Computed values

We ran r2SCAN on the (10-1) surface of TaGaAs (C2/m) and found that its workfunction is 4.66 eV.
We ran r2SCAN on the KNiCr4S8 (20-1) surface (C2/m) and found that its workfunction is 4.01 eV.
We ran r2SCAN+rVV10 on the (001) surface of Sc2InO (Cmcm) and found that its workfunction is 3.31 eV.
When the OsAsP (110) surface (Pmn21) is calculated with r2SCAN, the workfunction is 5.00 eV.
We ran PBEsol on the Hf3TaWSi3N (10-12) surface (P-31m) and found that its workfunction is 3.76 eV.
When the Cu6AuO8 (100) surface (Immm) is calculated with r2SCAN, the workfunction is 5.11 eV.
When the Hf2TiOs2Pd2 (001) surface (I4/mmm) is calculated with PBEsol, the workfunction is 4.91 eV.
When the W2Mo2C3O2 (11-20) surface (R-3m) is calculated with r2SCAN, the workfunction is 4.68 eV.
When the Y2CrB6 (130) surface (Pbam) is calculated with r2SCAN, the workfunction is 3.51 eV.
When the HfZr4N6 (10-1) surface (C2/m) is calculated with r2SCAN, the workfunction is 2.59 eV.
When the LiRh4In5 (110) surface (C2/m) is calculated with r2SCAN+rVV10, the workfunction is 3.97 eV.
We ran r2SCAN+rVV10 on the Pd3Cu2Au4Sn (151) surface (Cmmm) and found that its workfunction is 5.03 eV.